DFT results

Formula & Symmetry & Case & Functional & Debye temperature from elastic constants [K] \\
\hline
Hf3Zr3O2 & P321 & 1 + 1 superlattice & SevenNet-l3i5 (machine-learned potential) & 279.8 \\
PdIrCo2Si4 & Pm & 1 + 1 superlattice & PET-OMat-S (machine-learned potential) & 438.7 \\
Cu2RhNiAl4 & Pmm2, #25 & - & PET-OMat-S (machine-learned potential) & 402.2 \\
Cu2ScGaO4 & P-3m1 & 1 + 1 superlattice & PBEsol & 449.2 \\